Calculated properties

crystal; system; functional; remark; mean adsorption energy per F atom, F taken from gaseous HF minus ½ H₂, negative if exothermic [eV]
adsorbed layer of atomic fluorine on the Al/Ir-terminated IrAl(110) surface; 5.9 F atoms/nm²; rev-vdW-DF2; this method missed its lab check on pure metals; -0.82
F-atom adlayer on ZrSi₂(021) (Si-terminated); axes c < a < b, 4.9 F atoms/nm²; r2SCAN+rVV10 on rescaled rev-vdW-DF2 geometries; the same calculation in rev-vdW-DF2 missed its lab check on pure metals; -1.42
adsorbed layer of atomic fluorine on the Co/Si-terminated CoSi(100) surface; 5.1 F atoms/nm²; r2SCAN+rVV10 on rescaled rev-vdW-DF2 geometries; "the same calculation in rev-vdW-DF2 missed its lab check on pure metals; the slab may have a lower magnetic state; the clean slab may be magnetic"; -1.22
adsorbed layer of atomic fluorine on the Al/Ru-terminated RuAl(110) surface; 10.5 F atoms/nm²; rev-vdW-DF2; "this method missed its lab check on pure metals; metastable, as a structure with a displaced host atom lies over 1 eV lower"; -0.94